DFT results

Calculations on a (100)-oriented In2Ga3AsSb4 surface (space group #44) (film thickness 4.4 Å) with DFT-PBEsol yield a surface energy of 0.42 J/m2. With HISS, we obtain for the (010) surface of Sb4Se3Te3 (space group Immm) (9.1 Å film) (remark: doubtful: it includes the strain energy of another functional's geometry) a surface energy of 0.10 J/m2. With PET-OMAD-S (machine-learned potential), we obtain for a (11-20)-oriented anti-CdCl2-type Y2C surface (film thickness 8.9 Å) a surface energy of 1.16 J/m2. With DFT-HSE06, we obtain for the (010) surface of ScBiSe3 (space group P21/m) (7.9 Å film) a surface energy of 0.45 J/m2. With optB86b-vdW, we obtain for a (0001)-oriented Rh2Pt surface (space group #164) (film thickness 6.6 Å) a surface energy of 2.73 J/m2. Calculations on the (11-20) surface of BaLaTe2 (space group R-3m) (7.0 Å film) with MACE-MPA-0 (machine-learned potential) yield a surface energy of 0.56 J/m2. Calculations on a (001)-oriented Pt7Ag5 surface (space group #12) (film thickness 6.9 Å) with DFT-HSE06 (remark: doubtful: it includes the strain energy of another functional's geometry) yield a surface energy of 1.33 J/m2. Calculations on the (100) surface of Cs2TeCl4Br2 (space group I4/mmm) (11.3 Å film) with DFT-PBEsol yield a surface energy of 0.08 J/m2. With PET-OMat-S (machine-learned potential), we obtain for a (11-20)-oriented Zr3MoAl2N2 surface (space group #156) (film thickness 4.8 Å) a surface energy of 1.74 J/m2. Calculations on a (001)-oriented Ag5Al6 surface (space group #12) (film thickness 13.3 Å) with DFT-r2SCAN yield a surface energy of 1.19 J/m2. Calculations on a (11-20)-oriented Ti2PBi surface (space group #194) (film thickness 9.1 Å) with PET-MAD-S 1.6 (machine-learned potential) yield a surface energy of 1.53 J/m2. Calculations on the (001) surface of rock-salt KBr (space group Fm-3m) (9.8 Å film) with PBEsol+D3(BJ) yield a surface energy of 0.29 J/m2. Calculations on a (100)-oriented orthorhombic YInO3 surface (film thickness 5.8 Å) with r²SCAN+rVV10 yield a surface energy of 1.58 J/m2. With DFT-r2SCAN, we obtain for a (101)-oriented Y5Ir4Ni surface (space group #123) (film thickness 9.8 Å) a surface energy of 1.87 J/m2. With rev-vdW-DF2, we obtain for a (101)-oriented Rb2TeCl2Br4 surface (space group #87) (film thickness 6.1 Å) (remark: doubtful: it includes the strain energy of another functional's geometry) a surface energy of 0.14 J/m2. Calculations on a (110)-oriented Pt5Cu surface (space group #12) (film thickness 5.3 Å) with HSEsol (remark: doubtful: it includes the strain energy of another functional's geometry) yield a surface energy of 2.26 J/m2. With DFT-PBEsol, we obtain for a (010)-oriented TlCdSb surface (space group #62) (film thickness 7.4 Å) a surface energy of 0.37 J/m2. With WC, we obtain for a (010)-oriented Ta5Cr surface (space group #65) (film thickness 13.6 Å) (remark: doubtful: it includes the strain energy of another functional's geometry) a surface energy of 2.72 J/m2. With DFT-r2SCAN, we obtain for a (110)-oriented FeCoZn surface (space group #107) (film thickness 10.1 Å) a surface energy of 1.85 J/m2. With DFT-PBEsol, we obtain for a (101)-oriented RbCo2Se2 surface (space group #139) (film thickness 3.7 Å) a surface energy of 0.62 J/m2. Calculations on a (110)-oriented Ag7Cu3 surface (space group #123) (film thickness 6.0 Å) with optB88-vdW (remark: doubtful: it includes the strain energy of another functional's geometry) yield a surface energy of 1.27 J/m2. Calculations on the (101) surface of Sc2Rh4Pt2B (space group I4/mmm) (9.2 Å film) with SevenNet-0 (machine-learned potential) yield a surface energy of 1.36 J/m2. Calculations on a (100)-oriented ThCuPO surface (space group #129) (film thickness 5.8 Å) with r²SCAN+D4 yield a surface energy of 1.85 J/m2. With DFT-PBEsol, we obtain for a (100)-oriented Ga4AlP4As surface (space group #119) (film thickness 3.9 Å) a surface energy of 0.69 J/m2. With DFT-HSE06, we obtain for a (010)-oriented KRuO3 surface (space group #14) (film thickness 8.2 Å) a surface energy of 0.45 J/m2. With DFT-r2SCAN, we obtain for a (001)-oriented Hf4NbN4 surface (space group #87) (film thickness 4.5 Å) a surface energy of 1.83 J/m2. With r²SCAN+SOC, we obtain for a (100)-oriented Ba4Bi2S surface (space group #12) (film thickness 12.3 Å) (remark: doubtful: it includes the strain energy of another functional's geometry) a surface energy of 0.55 J/m2. Calculations on a (001)-oriented FeTi2O5 surface (space group #63) (film thickness 20.0 Å) with PET-OMat-S (machine-learned potential) yield a surface energy of 0.97 J/m2. With DFT-HSE06, we obtain for the (100) surface of LaScP (space group I4/mmm) (4.2 Å film) (remark: doubtful: it includes the strain energy of another functional's geometry) a surface energy of 0.98 J/m2. Calculations on a (11-20)-oriented SrPdF6 surface (space group #166) (film thickness 14.5 Å) with DFT-PBEsol yield a surface energy of 0.17 J/m2. Calculations on a (010)-oriented Sc6SeS5 surface (space group #12) (film thickness 16.5 Å) with DFT-r2SCAN yield a surface energy of 1.14 J/m2. Calculations on the (010) surface of Y6GaTe5 (space group C2/m) (12.8 Å film) with r²SCAN+D3(BJ)-ATM yield a surface energy of 0.82 J/m2.